Calculated properties

Formula & Case & Functional & Remark & Result \\
\hline
bilayer of ZrSSe (Se-Zr-S from the bottom) on ZrSSe (S-Zr-Se from the bottom) sliding from AbC AcB to AbC BaC stacking & sites lettered from the bottom, anions in capitals & LDA & not checked against measurements; the LDA lacks long-range dispersion & interlayer binding energy per unit area 12.62 meV Å⁻² \\
rutile TiO$_{2}$ & Tc atom occupying a Ti lattice site (TcTi), net spin 3 μB at charge -2 and 4 μB at charge -3 & HISS & a lower electronic state was found; the carrier changes its orbital on the way; depends on the cell's size; the host also self-traps holes; such barriers missed their lab check, and real ones can be far lower & Marcus barrier for valence-band hole capture by the -3 charge state 1.29 eV \\